Relaxed structures from a DFT study of an ordered monolayer of the phosphonic acid C12H24F3O3P (R-PO(OH)2 → RPO3H* + ½ H2, R = 12,12,12-trifluorododecyl) on bare Ni(111)

They can include metastable forms, forms that only their symmetry keeps from distorting, and reference structures, such as a clean host or a free molecule. Many lattices were held, and may come from another functional. Learned potentials proposed many of the starting structures, and made any amorphous part.

A slab (12 C, 3 F, 23 H, 16 Ni, 3 O and 1 P atoms, net moment 10.7 μB), relaxed in rev-vdW-DF2 with the first 8 atoms held:
58
Lattice="-2.4503 4.244 0 -4.9006 0 0 0 0 42" pbc="T T F"
Ni -4.901 1.415 1
Ni -2.45 1.415 1
Ni -6.126 3.537 1
Ni -3.675 3.537 1
Ni -3.675 0.707 3.001
Ni -1.225 0.707 3.001
Ni -4.901 2.829 3.001
Ni -2.45 2.829 3.001
Ni -2.439 0.006 5.038
Ni -6.122 2.123 4.993
Ni -3.668 2.122 5.047
Ni -2.464 4.241 5.015
Ni -6.127 3.552 6.942
Ni -4.893 1.409 6.985
Ni -2.42 1.413 7.063
Ni -3.693 3.519 7.135
O -1.816 1.69 8.915
O -3.798 3.309 9.163
H -5.361 3.786 9.618
P -2.461 2.816 9.729
O -6.323 4.031 9.82
H -0.809 1.188 11.427
H -3.37 1.412 11.399
C -2.682 2.271 11.434
H -3.182 3.084 11.992
C -1.351 1.89 12.088
H -5.611 2.788 12.168
H -2.137 0.346 13.387
H -4.512 0.265 13.505
C -1.528 1.268 13.472
H -2.112 1.954 14.116
C -5.102 0.941 14.153
H -4.501 1.867 14.243
H -3.417 3.625 15.442
C -0.367 0.308 15.532
H -5.802 3.548 15.578
H -0.958 0.986 16.178
C -6.393 4.23 16.219
H -3.342 0.913 16.305
H -2.261 2.679 17.517
C -6.566 3.61 17.603
H -4.649 2.606 17.694
H -4.717 0.048 18.235
C -5.248 3.304 18.31
H -4.65 4.234 18.38
H -1.118 1.78 19.641
C -5.446 2.726 19.708
H -3.523 1.744 19.911
H -6.074 3.416 20.301
C -4.14 2.479 20.46
H -3.558 3.416 20.494
H -4.919 1.011 21.872
C -4.407 1.983 21.881
F -2.315 0.88 22.138
H -5.053 2.687 22.424
C -3.173 1.803 22.708
F -2.449 2.966 22.841
F -3.439 1.359 23.963

A slab (12 C, 3 F, 23 H, 16 Ni, 3 O and 1 P atoms, net moment 10.7 μB), relaxed in rev-vdW-DF2 with the first 8 atoms held:
58
Lattice="-2.4503 4.244 0 -4.9006 0 0 0 0 42" pbc="T T F"
Ni -4.901 1.415 1
Ni -2.45 1.415 1
Ni -6.126 3.537 1
Ni -3.675 3.537 1
Ni -3.675 0.707 3.001
Ni -1.225 0.707 3.001
Ni -4.901 2.829 3.001
Ni -2.45 2.829 3.001
Ni -2.441 0.007 5.035
Ni -6.124 2.124 4.992
Ni -3.669 2.123 5.045
Ni -2.466 4.242 5.015
Ni -6.128 3.554 6.941
Ni -4.893 1.41 6.983
Ni -2.421 1.415 7.062
Ni -3.694 3.522 7.131
O -1.835 1.689 8.918
O -3.817 3.311 9.155
H -5.381 3.786 9.613
P -2.483 2.816 9.726
O -6.343 4.03 9.817
H -0.835 1.203 11.44
H -3.398 1.409 11.39
C -2.716 2.273 11.43
H -3.226 3.082 11.983
C -1.388 1.9 12.097
H -5.657 2.804 12.183
H -2.179 0.35 13.384
H -4.557 0.28 13.545
C -1.578 1.276 13.479
H -2.176 1.958 14.114
C -5.161 0.956 14.181
H -4.566 1.885 14.28
H -3.499 3.641 15.458
C -0.451 0.324 15.559
H -5.888 3.561 15.65
H -1.057 1.003 16.191
C -4.043 0.003 16.275
H -3.443 0.929 16.373
H -2.4 2.703 17.559
C -6.702 3.63 17.657
H -4.791 2.619 17.796
H -4.865 0.073 18.273
C -5.405 3.316 18.4
H -4.806 4.243 18.493
H -1.325 1.787 19.697
C -5.646 2.727 19.788
H -3.733 1.731 20.028
H -6.282 3.418 20.371
C -4.363 2.458 20.573
H -3.778 3.392 20.643
H -5.189 0.965 21.935
C -4.673 1.936 21.977
F -2.598 0.811 22.287
H -5.334 2.631 22.513
C -3.466 1.736 22.839
F -2.736 2.89 23.005
F -3.775 1.282 24.079

A slab (12 C, 3 F, 23 H, 16 Ni, 3 O and 1 P atoms, net moment 10.3 μB), relaxed in rev-vdW-DF2 with the first 8 atoms held:
58
Lattice="-4.9006 0 0 0 -4.244 0 0 0 42" pbc="T T F"
Ni -2.45 -2.829 1
Ni 0 -2.829 1
Ni -3.675 -0.707 1
Ni -1.225 -0.707 1
Ni -3.675 -3.537 3.001
Ni -1.225 -3.537 3.001
Ni -2.45 -1.415 3.001
Ni 0 -1.415 3.001
Ni -3.687 -2.116 5.029
Ni -1.214 -2.129 5.01
Ni -2.451 -0.002 4.997
Ni -4.884 -4.233 5.052
Ni -2.455 -2.828 6.956
Ni -1.228 -0.7 6.958
Ni -0.035 -2.831 7.137
Ni -3.66 -0.7 7.067
O -3.187 -0.965 8.939
O -0.117 -2.758 9.137
H -0.345 -4.012 9.942
P -4.188 -1.667 9.87
O -0.292 -0.629 10.513
H -2.807 -3.303 10.879
C -3.27 -2.371 11.254
H -2.438 -1.664 11.437
H -0.015 -3.303 12.328
C -4.077 -2.616 12.534
H -4.524 -1.665 12.877
H -2.718 -4.129 13.285
C -3.209 -3.204 13.65
H -2.387 -2.5 13.89
H -4.82 -4.231 14.661
C -4.013 -3.514 14.912
H -4.526 -2.593 15.254
H -2.636 -0.737 15.723
C -3.182 -4.079 16.065
H -2.402 -3.346 16.355
H -4.805 -0.93 16.983
C -4.039 -0.186 17.282
H -4.604 -3.531 17.6
H -2.656 -1.61 18.154
C -3.252 -0.731 18.474
H -2.517 -4.217 18.811
H -4.869 -1.905 19.3
C -4.157 -1.127 19.641
H -4.782 -0.259 19.93
H -2.749 -2.478 20.586
C -3.413 -1.639 20.875
H -2.745 -0.845 21.264
H -0.11 -2.912 21.57
C -4.379 -2.098 21.97
H -0.161 -1.274 22.229
H -2.981 -3.422 22.988
C -3.665 -2.592 23.229
H -3.05 -1.801 23.691
F -0.675 -3.932 23.771
C -4.605 -3.097 24.3
F -0.388 -2.114 24.944
F -3.941 -3.815 25.249

A slab (12 C, 3 F, 23 H, 20 Ni, 3 O and 1 P atoms, net moment 12.9 μB), relaxed in rev-vdW-DF2 with the first 10 atoms held:
62
Lattice="-6.1257 2.122 0 0 -4.244 0 0 0 42" pbc="T T F"
Ni -2.45 -2.829 1
Ni 0 -2.829 1
Ni -3.675 -0.707 1
Ni -1.225 -0.707 1
Ni -4.901 1.415 1
Ni -1.225 -3.537 3.001
Ni -4.901 -1.415 3.001
Ni -2.45 -1.415 3.001
Ni 0 -1.415 3.001
Ni -3.675 0.707 3.001
Ni -3.664 -2.134 5.028
Ni -1.238 -2.121 5.037
Ni -4.898 -0.005 4.994
Ni -0.003 -0.001 5.009
Ni -2.433 0.006 5.057
Ni -6.109 -0.71 6.975
Ni -3.697 -0.713 6.978
Ni -4.897 1.413 6.989
Ni -2.485 -2.842 7.146
Ni -1.213 -0.704 7.066
O -0.666 -1.02 8.914
O -2.509 -2.808 9.145
P -1.647 -1.736 9.862
H -2.696 0.164 9.988
H -0.138 -3.331 10.624
O -2.614 -0.694 10.554
C -0.686 -2.529 11.153
H -5.196 1.037 11.156
H -1.381 -3.025 11.853
C -5.825 0.502 11.892
H -4.395 -1.068 12.226
H -0.249 -0.852 12.465
H -3.346 -3.078 12.823
C -4.922 -0.306 12.824
H -5.541 -0.855 13.56
C -3.892 0.547 13.56
H -2.348 -0.954 13.666
H -4.405 1.262 14.23
C -2.892 -0.284 14.36
H -1.364 -3.001 14.465
H -3.438 -0.951 15.056
H -0.3 -0.912 15.201
C -1.889 0.553 15.151
H -2.434 -3.039 15.861
C -0.867 -0.285 15.916
H -5.499 -0.849 16.1
H -1.398 -0.992 16.581
C -6.022 -1.575 16.752
H -4.375 1.266 16.787
H -0.47 -3.089 17.477
C -4.999 -2.417 17.51
H -3.518 -0.869 17.828
H -5.528 1.07 18.11
C -4.099 -1.591 18.429
H -2.54 -3.108 18.569
H -4.729 -1.004 19.121
C -3.152 -2.48 19.236
F -1.397 -0.869 19.377
H -3.719 1.088 19.895
C -2.194 -1.724 20.117
F -1.338 -2.543 20.791
F -2.833 -0.956 21.049

A slab (12 C, 3 F, 23 H, 20 Ni, 3 O and 1 P atoms, net moment 12.9 μB), relaxed in rev-vdW-DF2 with the first 10 atoms held:
62
Lattice="-6.1257 2.122 0 0 -4.244 0 0 0 42" pbc="T T F"
Ni -2.45 -2.829 1
Ni 0 -2.829 1
Ni -3.675 -0.707 1
Ni -1.225 -0.707 1
Ni -4.901 1.415 1
Ni -1.225 -3.537 3.001
Ni -4.901 -1.415 3.001
Ni -2.45 -1.415 3.001
Ni 0 -1.415 3.001
Ni -3.675 0.707 3.001
Ni -3.658 -2.124 5.042
Ni -1.226 -2.105 5.024
Ni -4.889 -0.017 5.024
Ni -2.458 -0.001 5.027
Ni -0.001 -0.003 4.995
Ni -2.464 -2.835 7.036
Ni -6.116 -0.693 6.98
Ni -1.217 -0.698 7.03
Ni -4.923 1.399 6.968
Ni -3.723 -0.749 7.122
O -1.66 -3.571 8.736
O -3.581 -0.96 9.162
P -2.611 0.062 9.803
H -3.62 -2.23 9.939
H -1.049 -1.523 10.515
O -3.447 1.176 10.53
H -6.098 -1.405 11.037
C -1.593 -0.727 11.056
H -2.263 -1.229 11.775
C -0.603 0.193 11.779
H -5.295 0.752 12.141
H -1.154 -3.277 12.342
H -4.259 -1.25 12.743
C -5.832 1.517 12.727
C -4.812 -1.87 13.473
H -0.333 -1.151 13.459
H -3.271 0.872 13.598
H -5.334 -1.157 14.138
C -3.818 -2.699 14.285
H -2.283 -1.178 14.396
H -4.37 0.882 14.98
H -1.241 -3.34 15.146
C -2.818 -1.863 15.081
H -3.364 -1.207 15.786
C -1.805 -2.704 15.856
H -0.295 -1.161 16.031
H -2.343 -3.402 16.524
C -0.827 -1.875 16.687
H -5.321 -1.175 16.734
H -1.394 -1.257 17.408
C -5.939 -0.602 17.452
H -4.447 0.936 17.765
H -0.352 -3.471 18.058
C -5.033 0.22 18.368
H -3.469 -1.293 18.507
H -5.658 0.813 19.059
C -4.088 -0.672 19.174
F -2.334 -3.304 19.332
H -4.656 -1.356 19.825
C -3.137 0.082 20.063
F -2.287 -0.735 20.745
F -3.785 0.849 20.989

A slab (12 C, 3 F, 23 H, 20 Ni, 3 O and 1 P atoms, net moment 12.9 μB), relaxed in rev-vdW-DF2 with the first 10 atoms held:
62
Lattice="-6.1257 2.122 0 0 -4.244 0 0 0 42" pbc="T T F"
Ni -2.45 -2.829 1
Ni 0 -2.829 1
Ni -3.675 -0.707 1
Ni -1.225 -0.707 1
Ni -4.901 1.415 1
Ni -1.225 -3.537 3.001
Ni -4.901 -1.415 3.001
Ni -2.45 -1.415 3.001
Ni 0 -1.415 3.001
Ni -3.675 0.707 3.001
Ni -6.111 -2.115 5.044
Ni -3.685 -2.126 5.018
Ni -1.216 -2.127 5.011
Ni -2.454 -0.004 4.992
Ni -4.915 0.012 5.059
Ni -2.445 -2.834 6.978
Ni -3.65 -0.711 6.984
Ni -1.242 -0.709 6.966
Ni -0.021 -2.824 7.101
Ni -4.863 1.41 7.132
O -0.235 -2.916 9.052
O -4.595 -2.635 9.077
H -0.655 -1.735 9.754
P -5.723 -1.957 9.863
O -0.764 -0.824 10.247
H -3.697 0.171 10.898
H -3.006 -1.422 11.177
C -5.153 -1.355 11.465
C -3.766 -0.716 11.551
H -5.934 -0.662 11.829
H -5.196 -2.238 12.128
H -1.96 -3.085 12.647
H -1.32 -0.47 12.897
C -3.471 -0.348 13.009
C -2.086 0.242 13.257
H -4.241 0.364 13.372
H -3.591 -1.253 13.638
H -0.305 -2.187 14.429
H -5.809 -1.703 14.667
C -1.842 0.564 14.731
C -0.454 -3.111 15.021
H -2.611 -2.964 15.086
H -1.989 -0.356 15.333
H -4.806 0.806 16.215
C -0.223 -2.809 16.501
H -4.186 -0.83 16.462
C -4.962 -0.118 16.806
H -0.994 -2.097 16.855
H -0.375 -3.734 17.092
H -3.274 -2.514 18.049
H -2.594 0.117 18.305
C -4.765 0.187 18.29
C -3.404 0.795 18.621
H -5.558 0.877 18.628
H -4.914 -0.74 18.877
F -1.6 -1.537 19.63
C -3.286 1.097 20.118
H -4.077 -2.44 20.424
C -1.972 -2.522 20.515
F -0.921 -3.395 20.557
H -3.414 0.191 20.73
F -2.037 -1.934 21.75

A slab (12 C, 3 F, 23 H, 24 Ni, 3 O and 1 P atoms, net moment 15.6 μB), relaxed in rev-vdW-DF2 with the first 12 atoms held:
66
Lattice="-1.2251 6.366 0 -4.9006 0 0 0 0 42" pbc="T T F"
Ni -4.901 1.415 1
Ni -2.45 1.415 1
Ni -3.675 3.537 1
Ni -1.225 3.537 1
Ni -4.901 5.659 1
Ni -2.45 5.659 1
Ni -3.675 0.707 3.001
Ni -1.225 0.707 3.001
Ni -4.901 2.829 3.001
Ni -2.45 2.829 3.001
Ni -3.675 4.951 3.001
Ni -1.225 4.951 3.001
Ni -3.68 2.13 5.032
Ni -1.229 2.111 4.99
Ni -4.891 4.242 5.045
Ni -2.46 4.23 5.018
Ni -3.695 6.35 5.03
Ni -1.226 6.352 5.018
Ni -4.917 1.408 6.987
Ni -2.444 1.398 6.989
Ni -1.222 3.5 6.958
Ni -2.464 5.655 6.98
Ni -3.652 3.503 7.147
Ni -4.93 5.668 7.118
O -5.22 5.586 9.046
O -3.508 3.634 9.131
H -1.909 3.51 9.696
P -4.707 4.352 9.802
O -0.979 3.297 10.032
H -2.367 5.881 10.672
H -2.497 0.583 11.017
C -4.144 4.86 11.433
C -3.186 6.059 11.393
H -3.657 3.979 11.889
H -5.033 5.088 12.047
H -4.533 1.064 12.113
H -1.002 2.085 12.533
C -0.451 1.179 12.849
C -2.605 6.334 12.781
H -2.061 5.434 13.131
H -2.209 0.107 13.503
H -3.015 2.497 13.657
H -4.403 3.502 14.095
C -4.772 1.377 14.25
C -3.849 2.587 14.382
H -4.222 0.463 14.553
H -0.702 1.475 14.977
H -1.517 3.888 15.241
H -2.921 4.89 15.627
C -3.286 2.761 15.79
C -2.373 3.978 15.939
H -2.733 1.848 16.084
H -4.123 2.843 16.509
H -4.963 5.296 16.891
H -1.503 6.292 17.16
C -1.854 4.166 17.364
C -5.865 5.4 17.522
H -1.3 3.262 17.681
H -2.715 4.248 18.054
F -2.331 0.595 18.418
F -4.188 1.638 18.956
C -5.452 5.609 18.981
C -3.451 0.51 19.216
H -4.827 4.773 19.339
H -1.439 5.66 19.634
F -3.009 0.617 20.506

A slab (12 C, 3 F, 23 H, 24 Ni, 3 O and 1 P atoms, net moment 15.7 μB), relaxed in rev-vdW-DF2 with the first 12 atoms held:
66
Lattice="-1.2251 6.366 0 -4.9006 0 0 0 0 42" pbc="T T F"
Ni -4.901 1.415 1
Ni -2.45 1.415 1
Ni -3.675 3.537 1
Ni -1.225 3.537 1
Ni -4.901 5.659 1
Ni -2.45 5.659 1
Ni -3.675 0.707 3.001
Ni -1.225 0.707 3.001
Ni -4.901 2.829 3.001
Ni -2.45 2.829 3.001
Ni -3.675 4.951 3.001
Ni -1.225 4.951 3.001
Ni -3.677 2.127 5.013
Ni -1.227 2.119 4.981
Ni -4.897 4.242 5.036
Ni -2.467 4.241 5.049
Ni -1.229 6.345 5.03
Ni -3.672 6.351 5.028
Ni -4.915 1.41 6.964
Ni -2.442 1.417 6.969
Ni -1.234 3.508 6.967
Ni -4.896 5.677 7.044
Ni -3.696 3.484 7.122
Ni -2.437 5.658 7.109
O -3.868 3.43 9.119
O -2.406 5.575 9.178
O -4.849 5.827 9.266
H -5.852 5.592 9.403
P -3.66 4.833 9.675
H -4.211 0.613 11.537
C -3.598 4.735 11.474
H -1.732 0.437 11.69
H -2.675 4.16 11.679
H -4.438 4.097 11.801
C -3.587 6.074 12.229
C -3.744 0.307 12.491
H -0.64 2.427 12.879
H -5.622 5.896 12.934
H -3.019 2.28 12.988
H -3.093 5.907 13.204
C -3.665 1.505 13.439
C -5.015 2.118 13.804
H -1.889 4.216 14.225
H -0.755 1.343 14.265
H -4.26 4.087 14.302
H -3.151 1.196 14.371
C -4.901 3.309 14.757
C -1.345 3.921 15.143
H -1.971 3.149 15.627
H -5.534 5.918 15.575
H -3.137 6.02 15.633
H -4.373 2.993 15.678
C -1.219 5.125 16.077
C -2.567 5.686 16.522
H -3.147 1.377 17.035
H -5.539 4.827 16.969
H -3.162 4.876 16.979
H -0.632 1.298 17.076
C -1.225 0.476 17.516
C -2.599 1.008 17.919
H -0.686 0.138 18.418
H -3.208 0.209 18.372
F -1.8 3.199 18.467
C -2.556 2.139 18.914
F -3.811 2.639 19.156
F -2.036 1.764 20.115

A slab (12 C, 3 F, 23 H, 24 Ni, 3 O and 1 P atoms, net moment 15 μB), relaxed in rev-vdW-DF2 with the first 12 atoms held:
66
Lattice="-7.3508 0 0 0 -4.244 0 0 0 42" pbc="T T F"
Ni -4.901 -2.829 1
Ni -2.45 -2.829 1
Ni 0 -2.829 1
Ni -6.126 -0.707 1
Ni -3.675 -0.707 1
Ni -1.225 -0.707 1
Ni -6.126 -3.537 3.001
Ni -3.675 -3.537 3.001
Ni -1.225 -3.537 3.001
Ni -4.901 -1.415 3.001
Ni -2.45 -1.415 3.001
Ni 0 -1.415 3.001
Ni -7.347 -4.239 5
Ni -2.46 -4.241 5.024
Ni -6.112 -2.123 5.022
Ni -1.227 -2.116 5.002
Ni -4.881 -4.233 5.062
Ni -3.689 -2.112 5.051
Ni -2.425 -2.815 6.988
Ni -0.018 -2.821 6.999
Ni -6.154 -0.698 6.981
Ni -1.204 -0.695 7.002
Ni -4.936 -2.821 7.13
Ni -3.644 -0.688 7.118
O -3.33 -0.877 9.04
O -5.07 -2.746 9.099
H -5.48 -3.943 9.851
P -4.402 -1.583 9.882
O -5.55 -0.606 10.349
H -2.199 -3.581 10.616
H -1.578 -1.951 10.911
C -2.243 -2.733 11.323
C -3.674 -2.189 11.418
H -4.364 -2.952 11.825
H -3.706 -1.336 12.119
H -0.199 -0.286 12.052
H -6.988 -2.884 12.343
C -0.311 -3.67 12.739
C -1.75 -3.161 12.709
H -2.422 -3.948 13.108
H -1.847 -2.306 13.407
H -5.7 -1.25 13.568
H -5.089 -3.852 13.817
C -7.218 -4.067 14.148
C -5.79 -0.364 14.225
H -0.563 -0.589 14.547
H -7.313 -3.194 14.825
H -3.836 -2.175 15.128
H -3.229 -0.526 15.34
C -5.366 -0.727 15.648
C -3.94 -1.268 15.756
H -6.07 -1.476 16.062
H -5.466 -4.081 16.297
H -2.017 -3.045 16.688
H -1.397 -1.406 16.94
C -3.545 -1.6 17.195
C -2.122 -2.146 17.321
H -4.262 -2.335 17.61
H -3.656 -0.694 17.821
F -0.068 -3.97 17.988
C -1.788 -2.508 18.771
F -6.762 -2.125 18.95
C -0.398 -3.066 18.968
H -2.49 -3.276 19.137
H -1.885 -1.639 19.442
F -0.289 -3.72 20.168
